DFT results

r2SCAN+rVV10 predicts that tetragonal Ag1 Br1 O1 Pb1 [P4/nmm] has a crystal density of 7.71 g/cc, a decomposition energy ΔEd (compound minus competing phases) of 9 meV per atom and a cohesive energy per atom of 3.50 eV atom⁻¹.

DFT (PBE) predicts that Rh2As [Pnma] has a crystal density of 10.61 g/cc, a cohesive energy per atom of 5.18 eV atom⁻¹ and a total DOS at the Fermi energy of 0.74 per eV per atom.

r2SCAN+rVV10 predicts that cubic K1 O3 Te1 [Fm-3m] has a crystal density of 5.30 g/cc and a cohesive energy per atom of 3.81 eV atom⁻¹.

r2SCAN+rVV10 predicts that Sr(ClO4)2 [C2/c] has a crystal density of 3.50 g/cc and a cohesive energy per atom of 3.27 eV atom⁻¹. Experiment gives Sr(ClO4)2 (phase not stated) a density of 2.973 g/cm³.